DFT results

Task: estimate the HSE06 result for Ta5Bi [#65] (remark: doubtful: it includes the strain energy of another functional's geometry).
Answer: energy of formation 0.07 eV per atom

Q: What does PET-OMat-S (machine-learned potential) give for TaBi2 [#62]?
A: The energy of formation is 0.46 eV per atom.

Q: What does MACE-MPA-0 (machine-learned potential) give for Fe3Ir2Ni5 [#156]?
A: The energy of formation is 0.06 eV per atom.

Q: What does PBEsol give for ordered Sb2Se0.5Te2.5 [#44]?
A: The energy of formation is -0.01 eV per atom.

Task: estimate the r2SCAN+rVV10 result for ordered Ge0.375Si0.625 [#42] (remark: doubtful: it includes the strain energy of another functional's geometry).
Answer: energy of formation 0.01 eV per atom

Q: What does r2SCAN give for Mn3Co4Sn2 [P-3m1] (remark: doubtful: it includes the strain energy of another functional's geometry)?
A: The energy of formation is -0.08 eV per atom.

Task: estimate the HSE06 result for Ta2W3Mo4 [#164].
Answer: energy of formation -0.15 eV per atom

Task: estimate the AM05 result for Pt3AgCu4In4 [#156] (remark: doubtful: it includes the strain energy of another functional's geometry).
Answer: energy of formation -0.09 eV per atom